Al₄GaSb₅ (I4̄), Ga_Al× defect, 30-atom supercell, elemental reference states; vdW-DF-cx (remark: doubtful: it includes the strain energy of another functional's geometry); defect formation energy 0.07 eV
L11 CuPt (R3̄m), Mg_Pt defect, sublattice concentration 1/16; HSE06; density of states N(E) averaged over approximately EF ± 0.4 eV 0.357 states/eV per atom
Hf₄NbZn₅ (P4/mmm), Va_Hf× defect (next to 5 Hf, 1 Nb and 8 Zn), 40 atoms per supercell; mBEEF; density of states N(E) averaged over approximately EF ± 0.4 eV 0.593 states/eV per atom
C₈NbSi₂Ti₄W (Pm); MN15-L; density of states N(E) averaged over approximately EF ± 0.4 eV 0.291 states/eV per atom
Au₂In₂Pd₃ (R3̄m), Co_Au defect, sublattice concentration 1/8; PBEsol; density of states N(E) averaged over approximately EF ± 0.4 eV 0.464 states/eV per atom; electron spin polarization in an energy window around EF -23.04 %; net spin magnetization integrated over the cell 1.636 μ_B; maximum atom-resolved spin moment 1.639 μ_B
BeHg₂Te₃ (Cmc2₁), (100)-oriented surface, t_film = 13.1 Å; r2SCAN; ionization energy 5.22 eV
Fe2Pt (Pnma), neutral B interstitial, 24-atom cell; r2SCAN+rVV10; density of states N(E) averaged over approximately EF ± 0.4 eV 0.650 states/eV per atom; electron spin polarization in an energy window around EF -57.45 %; net spin magnetization integrated over the cell 49.02 μ_B; maximum atom-resolved spin moment 3.143 μ_B
BiGeY (Cmcm), (001)-oriented surface, t_film = 10.4 Å; HISS; calculated bandgap energy 0.00 eV
Ga₂O₇Ti₂ (P2₁/c), (010)-oriented surface, t_film = 14.7 Å; GAM (remark: doubtful: it includes the strain energy of another functional's geometry); surface energy σ 0.79 J m-2
Se₄VZr (P2/m), 2D slab, 1L nanosheet; TM (remark: doubtful: it includes the strain energy of another functional's geometry); formation energy from the elements -0.96 eV atom⁻¹
HfNb2Pd15Si3 (Cmmm); r2SCAN; formation energy from the elements -0.61 eV atom⁻¹
GeNaP (P6₃mc), Va_P× defect, 24 atoms per supercell; HSE06; calculated largest eigenvalue gap in the neighborhood of the Fermi level 0.320 eV; calculated E_LUMO − E_HOMO 0.000 eV
AsTa (I4₁md), Si_As defect, sublattice concentration 1/18; HSE06 (remark: doubtful); energy of substitution 0.69 eV
GaHf₃Sb₂Zr₃ (P6̄2m); PET-OMAD-S (machine-learned potential); formation energy from the elements -0.64 eV atom⁻¹
In₃NSb₂ (I4̄m2), (100)-oriented surface, t_film = 6.3 Å; r2SCAN; electron affinity (EA) 4.42 eV
CoRh₂W, slab cut parallel to the (100) plane, approximately 8 Å in thickness, {0001}-oriented with respect to the parent hexagonal axes; PBEsol; electron work function 5.31 eV